DFT results

Calculations on the scandium–hydrogen complex (Sc_Zr–Hᵢ) in baddeleyite (zirconium(IV) oxide) (charge -1, spin 1/2, about C1 symmetry, nucleus: Sc with 7 O at 2.09 to 2.23 Å and 1 H at 2.27 Å, part of the defect, 4.18 Å from the atom with the most spin) with DD-PBE0 on HSE06 geometries (remark: transition-metal guests' couplings missed their lab check; this charge is never the stable one) yield an isotropic ⁴⁵Sc hyperfine coupling a of 1.22 MHz and an axial ⁴⁵Sc hyperfine coupling b (A∥ = a + 2b) of 0.46 MHz.